Computed values

1. amorphous oxide of In and Ga in the atomic ratio 2:1, O atom (bonded to 2 In and 1 Ga; 2.79 Å from the defect) at an O vacancy holding one H (charge +1; as H on metal; the missing O was bonded to 4 In; nearest metals In at 2.1 Å, In at 2.1 Å, In at 2.4 Å, In at 2.5 Å and Ga at 3.4 Å): r²SCAN (remark: such values missed their lab check; a learned potential made the glass) quadrupole coupling C_Q of ¹⁷O 4.91 MHz, field-gradient asymmetry η 0.46
2. gas-phase dissociative ionization e⁻ + Ta(vinyl)F4 → Ta(vinyl)F3 + F⁺ + 2 e⁻: CCSD(T)//ωB97X-D3(BJ) (remark: not checked against measurements) thermochemical threshold energy at 0 K 23.45 eV
3. amorphous 3:2:1 indium-gallium-zinc oxide, Zn atom (bonded to 5 O; 3.89 Å from the defect) at interstitial H (charge -1; as H on metal; nearest metals In at 1.9 Å, In at 2.2 Å, In at 2.7 Å, In at 2.8 Å and Ga at 2.9 Å): LAK on r2SCAN geometries (remark: such values missed their lab check; a learned potential made the glass; usually not the lowest form at this charge) quadrupole coupling C_Q of ⁶⁷Zn -22.9 MHz
4. Zr adatom on a free-standing 1H-MoSe2 monolayer containing a single top-layer Se vacancy: r2SCAN+rVV10 (remark: this method missed its lab check) binding energy (at its deepest site, against the free atom, positive if bound) 6.69 eV, energy relative to bulk Zr (at its deepest site) -0.74 eV, energy relative to an adatom on the pristine sheet (at its deepest site) -4.32 eV
5. hydroxylated rutile SnO2(110), with 4.7 terminal OH and 4.7 bridging OH per nm², ordered monolayer of the silanetriol C18H40O3Si (O-H* + R-Si(OH)3 → O-Si(OH)2R* + H2O, R = octadecyl), surface density 3.11 molecules per nm², 2 in each cell: rev-vdW-DF2 (remark: this kind of calculation missed its lab check; sensitive to the slab's thickness; such tilts were far too large; the silanes aren't cross-linked) mean tilt of the tails from the surface normal 57.5 degrees
6. amorphous Ga-Zn oxide (Ga:Zn = 2:1), Zn atom (bonded to 4 O; 3.43 Å from the defect) at an O vacancy holding one H (charge -1; as H on metal; the missing O was bonded to 3 Ga; nearest metals Ga at 1.7 Å, Ga at 1.8 Å, Ga at 2.2 Å, Zn at 2.9 Å and Ga at 3.1 Å): r²SCAN (remark: such values missed their lab check; a learned potential made the glass; metals trap two of the electrons) quadrupole coupling C_Q of ⁶⁷Zn 22.7 MHz, field-gradient asymmetry η 0.31
7. amorphous In-Ga-Zn oxide (In:Ga:Zn = 5:1:6), In atom (bonded to 6 O; 2.64 Å from the defect) at interstitial H (charge -1; as a hydroxyl; nearest metals In at 2.6 Å, In at 2.6 Å, In at 2.6 Å, Ga at 2.7 Å and Zn at 2.9 Å): LAK on r2SCAN geometries (remark: such values missed their lab check, which had only other elements; a learned potential made the glass; it may ionize in a larger cell; metals trap two of the electrons, and in HSE06 such forms are almost never as stable as charge +1; includes a lasting rearrangement of the glass) quadrupole coupling C_Q of ¹¹⁵In -322 MHz
8. surface step CH2CHCH2* → CH2CHCH* + H* on the Ni termination of δ-Ni2Si(100) (cell axes b < a < c) covered beforehand with 5.7 SiCl per nm², surface cell area 1.05 nm²: harmonic transition-state theory on optB88-vdW//rev-vdW-DF2 (remark: the same calculation in rev-vdW-DF2 missed its lab check on clean surfaces' barriers; the layer rearranges into a higher form than its reference, and a lower one may exist) log10 of the forward rate constant in s⁻¹ (200 °C) -1.2, log10 of the forward rate constant in s⁻¹ (300 °C) 1.3, log10 of the forward rate constant in s⁻¹ (400 °C) 3.1, log10 of the backward rate constant in s⁻¹ (300 °C, per site at unit coverages) 5.0
9. α-AlF3(01-12) plus one AlF3 unit, ligand transfer F* + Ga(NMe2)3 → NMe2* + GaF(NMe2)2, which hands NMe2 to the added Al atom (originally bonded to 5 F), 1.92 nm² surface cell: r2SCAN+rVV10 (remark: the product has a lower form) length of the new N-Al bond in the product 1.75 Å
10. TaH(NH2)Cp2 adsorbed on N-terminated ε-TaN(10-11): rev-vdW-DF2 (remark: an adsorbate's ring lies on the surface, and has nearly left its metal) longest C-C bond length within the adsorbate 1.54 Å, Ta-H bond length within the adsorbate 1.96 Å, Ta-N bond length within the adsorbate 2.40 Å
11. third TS in the aqueous-phase acid hydrolysis of the Ge-O bond of Ge(OGeH3)2(OH)-OGeH3 (a cluster model of GeO2) with H3O⁺, 3 further explicit waters, etchant at 1 mol/L, associative path; at this point: Ge-O breaks: B3LYP-D4/C-PCM Ge-O distance (bond to the leaving group) 2.438 Å, magnitude of the imaginary frequency 62 cm-1
12. TaF5 on Si(100)-(2×1) with each dimer atom capped by a single Cl, adsorbed without dissociation, 0.85/nm²: r2SCAN+rVV10 (remark: at best metastable, as a reacted form is lower in r2SCAN+rVV10) deformation energy of the surface 0.19 eV, deformation energy of the adsorbate 0.20 eV, interaction energy of the deformed adsorbate and surface -0.73 eV, nonlocal dispersion term of the adsorption energy -0.28 eV, zero-point energy change on adsorption 0.02 eV, highest harmonic wavenumber of the adsorbate 728 cm-1
13. P42/nmc HfO2 containing 3.12 cation% Mg, compensating O vacancies on 1.56% and further uncompensated O vacancies on 3.12% of the O sites, stress-free, Hf31MgO61 SQS supercell, one configuration: LDA (remark: not checked against measurements; the tetragonal cell is distorted, and is tetragonal only on average; the atoms moved further after the cell was relaxed, which leaves some stress) shortest edge of the pseudocubic cell 5.003 Å, middle edge of the pseudocubic cell 5.004 Å, longest edge of the pseudocubic cell 5.090 Å
14. GaAs, vacancy–Si defect pair (V_Ga–Si_Ga), charge -1, spin 1/2, about C1 symmetry, nucleus: As with 3 Ga at 2.45 Å, with the most spin: r2SCAN on HSE06 geometries net spin on the atom (in its Voronoi cell) 0.386 electrons
15. amorphous oxide of In and Ga in the atomic ratio 1:1, O atom (bonded to 3 In and 1 Ga; to 2 In and 1 Ga without the defect; 2.12 Å from the defect) at an O vacancy (charge +2; the missing O was bonded to 4 In; nearest metals In at 2.1 Å, In at 2.2 Å, In at 2.2 Å, In at 2.2 Å and Ga at 3.4 Å): r²SCAN (remark: not checked against measurements; a learned potential made the glass; without the cell's charged background, about 0.2 eV higher per unit of positive charge; with the core hole its sign may differ) initial-state O 1s binding-energy shift (relative to its element's mean in the defect-free film) 0.02 eV, initial-state O 1s binding-energy shift (relative to the same atom without the defect) 0.86 eV
16. Ga vacancy with added 3 H near the interface of Si3N4 on the polar faces of Al0.25Ga0.75N, cation-polar (0001) Al0.25Ga0.75N/Si3N4 interface #1, site 3.2 Å into Al0.25Ga0.75N: HSE06 (remark: one site in one model; not checked against measurements) binding energy (positive if bound) relative to 3 separate atoms of interstitial H 5.8 Å into the Al0.25Ga0.75N (Fermi level at mid-gap of Al0.25Ga0.75N) 7.33 eV, binding energy (positive if bound) relative to 3 separate atoms of interstitial H 5.8 Å into the Al0.25Ga0.75N (Fermi level at the CBM of Al0.25Ga0.75N) 5.13 eV